Computed values

According to DFT-PBE, ScNbO4 [#115] (remark: doubtful) has a mean electron effective mass of 0.63 electron masses.
According to DFT-PBE, Ta2O5 [#59] ((100) biaxial strain, ε = -0.5%) has a mean electron effective mass of 0.42 electron masses.
According to DFT-PBE, YAlP2 [P3m1] (remark: doubtful) has a mean electron effective mass of 0.18 electron masses.
At the PBEsol+D3 level, matlockite-type BaFBr [P4/nmm] shows a mean electron effective mass of 0.53 electron masses.
According to DFT-PBE, open-framework Si (Si24) ((100) biaxial strain, ε = -1.5%) has a mean electron effective mass of 0.28 electron masses. In experiments on unstrained Si (phase not stated), the electron mass is 0.19 m_e (lowest value of the anisotropic mass).
At the GLLB-SC level, HfZrS4 [P-3m1] (-2.4% uniaxial strain along [1-100]) shows a mean electron effective mass of 0.58 electron masses.
According to DFT-PBEsol, SnSi6C7 [#160] ((0001) biaxial strain, ε = +1%) has a mean electron effective mass of 0.39 electron masses.
At the AM05 level, LiBS2 [#160] (P = 8 GPa) shows a mean electron effective mass of 0.42 electron masses.
According to DFT-PBEsol, a sheet of GeSe (+6% biaxial strain in its plane) has a mean electron effective mass of 0.34 electron masses.
According to PBE+D3(BJ), ScSb3Se4Te2 [#160] (+2% [0001] uniaxial strain) has a mean electron effective mass of 0.16 electron masses.
At the WC level, β-CuAlO2 ((010) biaxial strain, ε∥ = +3%, ε⊥ = 0) shows a mean electron effective mass of 0.66 electron masses.
At the r2SCAN+D3(BJ) level, Al3Sb2As [#156] shows a mean electron effective mass of 0.14 electron masses.
According to DFT-PBEsol, Sr2Mg3As2O2 [#139] has a mean electron effective mass of 0.29 electron masses.
According to DFT-PBEsol, Sr3ZrSn2O9 [#65] ((010) biaxial strain, ε∥ = +2%, ε⊥ = 0) has a mean electron effective mass of 0.30 electron masses.
According to PBE+D3(BJ), SnPtS4 [#156] has a mean electron effective mass of 0.55 electron masses.
At the MS2 level, ScGaAlN3 [#156] shows a mean electron effective mass of 0.48 electron masses.
At the r2SCAN+D3(BJ) level, TiSSe [#156] (at the lattice parameters of HfSSe) (remark: doubtful) shows a mean electron effective mass of 1.16 electron masses.
At the BLYP level, SiGe5N8 [#6] ((010) biaxial strain, ε∥ = +1.5%, ε⊥ = 0) shows a mean electron effective mass of 0.28 electron masses.
At the DFT-PBEsol level, trigonal LiNbO3 ((10-10) biaxial strain, ε = +0.8%) (remark: doubtful) shows a mean electron effective mass of 1.32 electron masses.
According to optB88-vdW, scheelite HfGeO4 (strained +4.5% in shear between [100] and [001]) (remark: doubtful) has a mean electron effective mass of 0.75 electron masses.
At the rev-vdW-DF2 level, MgSnO2 [#6] shows a mean electron effective mass of 0.42 electron masses.
According to WC, β-NaFeO2-type LiInSe2 ((010) biaxial strain, ε∥ = -3%, ε⊥ = 0) has a mean electron effective mass of 0.21 electron masses.
At the DFT (LDA) level, Al4P2AsSb [Cm] (remark: doubtful) shows a mean electron effective mass of 0.32 electron masses.
At the DFT-PBEsol level, LuAlN2 [I41/amd] (remark: doubtful) shows a mean electron effective mass of 0.30 electron masses.